When the (10-11) face of TiMnAs (space group P-62m) is calculated with r2SCAN meta-GGA, the C adsorption energy (r2SCAN) is 1.56 eV.

When the (10-11) face of Sr3Pd2 (space group R-3) (slab: large) is calculated with r2SCAN meta-GGA, the C adsorption energy (r2SCAN) is 3.34 eV, the O adsorption energy (r2SCAN) is -2.18 eV and the r²SCAN adsorption energy difference ΔE_C* − ΔE_O* is 5.522 eV.

We ran r2SCAN meta-GGA on the (001) surface of CaIrIn5 (space group P4/mmm) (slab: large) and found that its C adsorption energy (r2SCAN) is 3.36 eV, its adsorption energy of CH3 calculated with the r²SCAN functional is 0.83 eV and its r²SCAN adsorption energy difference ΔE_C − ΔE_CH3 is 2.53 eV.

We ran r2SCAN meta-GGA on the (111) surface of PtCu3 (space group Pm-3m) and found that its C adsorption energy (r2SCAN) is 3.245 eV, its adsorption energy of CH3 calculated with the r²SCAN functional is 0.52 eV and its r²SCAN adsorption energy difference ΔE_C − ΔE_CH3 is 2.73 eV.

We ran r2SCAN meta-GGA on Nb3W2Mo4 (space group I4/mmm) (slab: large) (remark: +1.00 eV on another face) and found that its C adsorption energy (r2SCAN) is 0.50 eV.

When the (100) face of NbMo (space group Pm-3m) (slab: large) is calculated with r2SCAN meta-GGA, the C adsorption energy (r2SCAN) is 0.70 eV, the O adsorption energy (r2SCAN) is -2.11 eV and the r²SCAN adsorption energy difference ΔE_C* − ΔE_O* is 2.814 eV.

When the (301) surface of FePd8 (space group I4/mmm) is calculated with r2SCAN meta-GGA, the C adsorption energy (r2SCAN) is 2.705 eV, the adsorption energy of CH3 calculated with the r²SCAN functional is 0.67 eV and the r²SCAN adsorption energy difference ΔE_C − ΔE_CH3 is 2.04 eV.

We ran r2SCAN meta-GGA on the (103) face of SrPd2Ga5 (space group Immm) and found that its C adsorption energy (r2SCAN) is 3.085 eV.